Calculated properties

crystal; space group; system; functional; remark; result
reaction TiCpCl3* → TiCpCl2* + Cl* on Si-terminated C54-TiSi2(111) precovered with 8.8 Cl per nm²; -; surface cell area 1.36 nm²; harmonic transition-state theory on rev-vdW-DF2; "this method missed its lab check on clean surfaces' barriers; the surface itself rearranges; the layer rearranges into a lower form than its reference; the layer has a lower arrangement that the search missed; counts from the reactant's rearranged layer; the top may be too high, as its layer is in a higher form than the reactant's; the search may have missed a lower arrangement of the layer; may include a further rebuilding of the surface; no saddle, and the path may rise further; may be too fast, as any rise to the separated fragments isn't counted"; "decadic logarithm of the forward rate coefficient in s⁻¹ at 200 °C -9.7; decadic logarithm of the forward rate coefficient in s⁻¹ at 300 °C -6.0; decadic logarithm of the forward rate coefficient in s⁻¹ at 400 °C -3.5"
indium dangling bond with two As neighbours and one O neighbour plus an added F atom, near an Al2O3/InAs(001) (In-terminated) interface; -; in InAs, 0.5 Å from the lower cation-terminated InAs(001)/Al2O3 interface (no. 2); r2SCAN; "one site in one model; a nearby site is lower; a lower state of another sort isn't counted; the site was built around H, so may be tight; a lower structure may be missing; the passivant also bonds to other atoms; includes a wider rearrangement of the stack; not checked against measurements"; "binding energy of F in the p-type limit (EF at the InAs VBM, free-atom reference, positive if bound) 4.21 eV; energy released on binding a free F atom with the Fermi level in the middle of the InAs band gap 4.21 eV; binding energy relative to an isolated F atom with the Fermi level at the conduction band minimum of InAs (positive = bound) 4.21 eV"
ZrO2 in the tetragonal P42/nmc phase with 9.38% scandium and 9.38% vanadium substitution on the cation sublattice; -; fully relaxed Zr26Sc3V3O64 supercell, one special quasi-random structure; HSE06 on r²SCAN+rVV10 geometries; the same calculation in r2SCAN+rVV10 missed its lab check; relative energy (polar Pca2_1 phase = 0) -32.8 meV per formula unit
RhCl3/RhAl(110) adsorption system (Al/Rh-terminated, 4.9 C2H5/nm² preadsorbed); -; surface cell area 1.01 nm²; optB88-vdW//rev-vdW-DF2; "the same calculation in rev-vdW-DF2 missed its lab check on clean surfaces; an adsorbed state may be short-lived; it may split as it lands"; change in adsorption energy relative to the clean surface (positive = weaker binding) 1.30 eV
I-covered RuAl(110) surface with Al/Ru termination (atomic I adlayer); -; surface cell area 1.01 nm²; r²SCAN+rVV10//rev-vdW-DF2; "not checked against measurements; the slab's lower magnetic state isn't used"; "adlayer formation energy per adsorbate at 6.9/nm², with gas-phase I2 as the reference state -2.03 eV; adlayer formation energy per adsorbate at 7.9/nm², with gas-phase I2 as the reference state -1.91 eV; adlayer formation energy per adsorbate at 8.9/nm², with gas-phase I2 as the reference state -1.56 eV"
As dangling bond (backed by two Ga and one As) with S in place of the As near the interface of Al2O3 on As-terminated GaAs(001); -; in GaAs, 1.2 Å from the lower As-terminated GaAs(001)/Al2O3 interface (no. 2); r2SCAN; "one site in one model; the same calculation in HSE06 missed its lab check"; "thermodynamic charge-state transition energy (0/-1) from the valence band top of GaAs 0.56 eV; thermodynamic charge-state transition energy (-1/-2) from the valence band top of GaAs 0.72 eV"
H2O* → OH* + H* on Rh(211) with 1.7 hfac ligands per nm² preadsorbed; -; 1.78 nm² cell, hfac: hexafluoroacetylacetonate; harmonic transition-state theory on r²SCAN+rVV10//rev-vdW-DF2; "the same calculation in rev-vdW-DF2 missed its lab check on clean surfaces' barriers; the layer has a lower arrangement that the search missed; counts from the reactant's rearranged layer; the search may have missed a lower arrangement of the layer; the slab's lower magnetic state isn't used"; log10 of the reverse rate coefficient in s⁻¹ per surface site at 300 °C, for unit coverages of the reacting species 2.1
H_i near the SiO2/Si0.5Ge0.5(001) interface, Si0.5Ge0.5 strained to Si; -; depth 8.6 Å in Si0.5Ge0.5 from interface 1, 1 Ge + 1 Si neighbours for q = +1, 1 Si for q = -1; HSE06; "one site in one model; this method missed its lab check"; Fermi-contact term A_iso for Ge-73, atom of highest spin density, q = 0 -68.8 MHz
gaseous Hf(EtCp)(NMe2); -; name: (dimethylamido)(ethylcyclopentadienyl)hafnium; G0W0@ωB97X-D3(BJ)//ωB97X-D3(BJ); "not checked against measurements; spin-contaminated"; "IE of occupied level 13, numbered from the top with degenerate levels merged 15.2 eV; IE of occupied level 14, numbered from the top with degenerate levels merged 15.5 eV; IE of occupied level 15, numbered from the top with degenerate levels merged 16.8 eV; IE of occupied level 16, numbered from the top with degenerate levels merged 17.6 eV; IE of occupied level 17, numbered from the top with degenerate levels merged 18.0 eV; IE of occupied level 18, numbered from the top with degenerate levels merged 19.5 eV"
N on Si's site with added H near the interface of nitrided SiO2 on Si(001); -; at a depth of 7.6 Å in the Si from interface 1; HISS; "one site in one model; shallow levels aren't counted; the passivant doesn't stay bonded at the defect"; stable charge state throughout the Si band gap 0.00 e
corundum (alumina); -; (C_Al–Y_Al) defect complex, charge +2, C1 symmetry, atom: the defect's C, with 3 O as neighbours; r2SCAN; -; "highest local vibrational mode (LVM) frequency with only this atom allowed to move 1259 cm^-1; ν̃_E (intermediate-stiffness axis, all other atoms fixed) 1234 cm^-1; ν̃_E (softest axis, all other atoms fixed) 726 cm^-1"
reaction Ti(N(CH3)2)2Cl2* + SiH3* → Ti(N(CH3)2)2Cl* + SiH3Cl* on Si/Ti-terminated Ti5Si3(0001); -; -; optB88-vdW//rev-vdW-DF2; "the same calculation in rev-vdW-DF2 missed its lab check; the program warned about an electronic state; the barrier may be too low, as DFT didn't follow the whole path; the barrier may be far too high, as the path may not begin at the reactant's lowest pose"; ΔE‡ from the separately adsorbed reactants 0.97 eV
Pd_i in amorphous Si3N4; -; mean over the most stable site of each cell; r²SCAN+rVV10 on r²SCAN geometries; "not checked against measurements; a learned potential made the glass; the guest binds to a flaw of the glass in some cells; charge or spin leaves the guest in some cells"; (-1/0) thermodynamic transition level above the valence band edge 2.27 eV
amorphous In-Ga oxide (In:Ga = 3:1); -; "metal with a share of the trapped electrons at an O vacancy holding one H (charge -1; with two electrons trapped on metals)"; HSE06 ΔSCF on r²SCAN geometries; "not checked against measurements; a learned potential made the glass; without the cell's charged background, about 0.2 eV higher per unit of positive charge; most sites may ionize in a larger cell; some sites aren't minima in HSE06; some sites include a lasting rearrangement of the glass; most sites are probably less stable than at charge +1"; "Ga 2p core-level shift (CLS) averaged over 8 Ga sites and referenced to the mean Ga binding energy in the defect-free film -0.53 eV; minimum Ga 2p core-level binding-energy shift over 8 Ga sites (relative to the Ga mean in the defect-free film) -0.91 eV; ΔBE(Ga 2p) relative to the Ga mean in the defect-free film (max of 8 Ga sites) -0.12 eV; In 3d core-level shift (CLS) averaged over 25 In sites and referenced to the mean In binding energy in the defect-free film -0.50 eV; minimum In 3d core-level binding-energy shift over 25 In sites (relative to the In mean in the defect-free film) -0.89 eV; ΔBE(In 3d) relative to the In mean in the defect-free film (max of 25 In sites) 0.25 eV"
diamond cubic silicon; No. 227; (Au_Si–O_i) defect complex, net magnetization 0 μB (q = +1), 1 μB (q = 0); DD-r²SCAN; -; "(0/+1) thermodynamic transition level above the valence band edge 0.26 eV; (0/+1) thermodynamic transition level below the conduction band edge 0.89 eV"
InGaZnO4 with an amorphous structure; -; reaction In-O + HBr → In-Br + H-O of one molecule with one In-O bond, attack at In in 6-fold O coordination, breaking a typical 2.08 Å bond to O, which has 2 Ga and 2 In nearest neighbors and bond angles of 104°, 122° and 131° with that bond; r²SCAN+rVV10; "this method missed its lab check on reaction energies; a learned potential made the glass; other bonds change too; the search is unsure in glasses with a metal; the molecule falls apart with no barrier; the attacked bond doesn't fully break"; reaction energy relative to the gas-phase molecule and the pristine glass (negative = exothermic) 1.46 eV
ordered AlSb0.75As0.25; No. 215; Sr_Al, atomically ordered alloy, each species in equilibrium with its pure elemental phase; HSE06; not checked against measurements; "formation energy (EF = Eg/2) 0.69 eV; most stable charge state with the Fermi level at midgap -1 e; E_form at the VBM (q = 0) 0.99 eV; E_form at the VBM (q = -1) 1.41 eV"
ordered In0.25Al0.75As; No. 215; Ge_In, ordered phase of the alloy; HSE06; -; "d_min(Ge–As), q = 0 2.53 angstrom; displacement of Ge from the lattice site in charge state 0 0.01 angstrom; d_min(Ge–As), q = -1 2.49 angstrom; displacement of Ge from the lattice site in charge state -1 1.42 angstrom"
amorphous oxide with a metal composition of In:Ga:Zn = 1:4:1; -; "Ga atom (bonded to 5 O; 3.40 Å from the defect) at an O vacancy holding two H (charge 0; as two H on metals; the missing O was bonded to 3 Ga and 1 Zn; nearest metals Ga at 1.7 Å, Ga at 2.0 Å, Ga at 2.4 Å, Zn at 2.7 Å and Ga at 3.5 Å)"; r2SCAN; "such values missed their lab check; a learned potential made the glass"; "⁷¹Ga quadrupole coupling constant (C_Q) 19.2 MHz; asymmetry parameter η of the electric field gradient tensor 0.79"
gaseous MgH(NHMe); -; name: hydrido(methylamido)magnesium; binary-encounter-Bethe (BEB) theory on G0W0 levels//ωB97X-D3(BJ); not checked against measurements; incident electron energy at maximum ionization cross section 64 eV
α-cristobalite SiO2(101) at a single-silanol coverage of 4.9 groups/nm²; -; "etch step (*NH)2(*O)SiF + HF(g) + HF(g) → (*NH)2SiF2 + *OH + HF(g) (HF breaking the Si-O back bond, with a second HF as the proton's relay; NH in place of two of the site's O neighbours), 1.63 nm² surface cell"; r²SCAN+rVV10; "this method missed its lab check on barriers; a higher saddle may lie on the way; the saddle covers only a later part of the step; the saddle covers only part of the step"; reverse barrier height measured from the adsorbed product state 1.18 eV
interstitial F transport along the Σ3 (111)[1-10] symmetric tilt grain boundary of CsCl-prototype NiAl; -; -; r2SCAN; "not checked against measurements; some host atoms leave their sites in the lowest form"; E_seg relative to the same defect in bulk NiAl (negative = bound) -1.61 eV
gaseous TaH4; -; name: tantalum tetrahydride; binary-encounter-Bethe (BEB) theory on G0W0 levels//ωB97X-D3(BJ); not checked against measurements; "total electron impact ionisation cross-section at 8 eV 0.0282 Å²; total electron impact ionisation cross-section at 10 eV 0.250 Å²; total electron impact ionisation cross-section at 12 eV 0.621 Å²; total electron impact ionisation cross-section at 15 eV 2.10 Å²; total electron impact ionisation cross-section at 20 eV 4.20 Å²; total electron impact ionisation cross-section at 30 eV 6.44 Å²"
Ir(cyclo-CH2CHCHCHCHCH)* → Ir* + cyclo-CH2CHCHCHCHCH* on Ir(100); -; -; optB88-vdW//rev-vdW-DF2; "the same calculation in rev-vdW-DF2 missed its lab check; an earlier saddle may be higher"; Ea from the adsorbed reactant 0.75 eV
HfSiO4; I41/amd; Al on Si's site next to a vacancy of O, charge 0, Cs symmetry, local vibrational mode: the highest of 2, in a phonon gap; r2SCAN; its lab check passed, but had no case like this; ν_harm 835 cm^-1
amorphous oxide with a metal composition of In:Ga:Zn = 1:3:6; -; "O atom (bonded to 1 Ga and 3 Zn; to 1 Ga and 2 Zn without the defect; 2.46 Å from the defect) at interstitial H (charge -1; as H on metal; nearest metals Zn at 1.7 Å, Ga at 1.7 Å, Zn at 2.5 Å, Zn at 2.9 Å and Zn at 3.1 Å)"; HSE06 on r²SCAN geometries; "such values missed their lab check; a learned potential made the glass; usually not the lowest form at this charge"; ¹⁷O C_Q 3.04 MHz
TiN(100) (clean surface); -; "surface Ti atom (bonded to 5 N, and to F of the adsorbate; 0.1 Å below the adsorbate-free surface's top heavy atom) beside intact adsorbed CH3F, areal coverage of 0.86 per square nanometer"; RPBE ΔSCF on r²SCAN+rVV10 geometries; its lab check passed, but had no case like this; Ti 2p3/2 binding energy shift relative to the substrate peak 0.10 eV
F substituting for Se in an isolated 2H-WSe2 monolayer biaxially compressed by 2%; -; -; HSE06; not checked against measurements; formation energy of the neutral defect relative to gas-phase F2 and solid Se -0.31 eV
wurtzite zinc oxide; No. 186; (Ag_Zn–Na_Zn) defect complex, -1 charge state, S = 1/2, symmetry close to Cs; HSE06; sensitive to the k-mesh; "N↑ − N↓ summed over all Ag atoms 0.43 electrons; N↑ − N↓ summed over all Na atoms 0.00 electrons; N↑ − N↓ summed over all O atoms 0.56 electrons; N↑ − N↓ summed over all Zn atoms 0.01 electrons"
niobium diboride; No. 191; one O atom captured by the B monovacancy, B vacancy creation plus O insertion beside 1 B, chemical potentials set by O2 gas and pure boron; r²SCAN+rVV10 on rescaled r²SCAN geometries; "not checked against measurements; the real crystal is probably full of vacancies, unlike this ideal one"; "solution energy without ZPE correction 0.78 eV; ZPE-corrected solution energy (ZPE from r2SCAN) 0.82 eV"
S-for-Si substitution at the (114)[1-10] symmetric tilt grain boundary in MoSi2 with the C11b structure; -; Si substitutional site, 1.6 Å off the boundary plane, 1 solute/0.81 nm²; r2SCAN; not checked against measurements; bulk-to-segregation-site energy difference for the solute, substitutional in bulk MoSi2 as reference (negative = exothermic segregation) -0.74 eV
the aqueous cleavage of the Si-Si bond of SiH(OSiH3)(SiH3)-SiH3 (a cluster model of silicon's native oxide) by HF2⁻ with NH4⁺; -; 3 further explicit waters, etchant at 1 mol/L, its parts already together, associative path; ωB97M-V/C-PCM//B3LYP-D4; this method missed its lab check; "ΔGRC relative to isolated reactants (T = 25 °C) 40.8 kJ mol⁻¹; free energy of TS1 with respect to the isolated reactants at 25 °C (Si–F formation with 2 H transfers) 50.2 kJ mol⁻¹; ΔG of the first intermediate (adduct) vs. separated reactants at 25 °C 43.2 kJ mol⁻¹; Gibbs energy change from the separated reactants to transition state 2 (Si–Si bond scission) at 25 °C 87.9 kJ mol⁻¹; Gibbs energy of the 2nd intermediate with respect to the infinitely separated reactants at 25 °C (bond ruptured, new group attached to the centre) 73.8 kJ mol⁻¹; free-energy change from the separated reactants to the third transition state at 25 °C (formation of the Si-F bond and transfer of 3 H) 85.2 kJ mol⁻¹"